Simulation summary

| formula | symmetry | method | result |
|---|---|---|---|
| Cs2AgScF6 | Fm-3m | HSE06 | computed minimum direct band gap 5.98 eV |
| tetragonal Sc2Rh3Bi2 | I4/mmm, tetragonal | r²SCAN | modulus of rigidity 31 GPa; elastic modulus 79 GPa |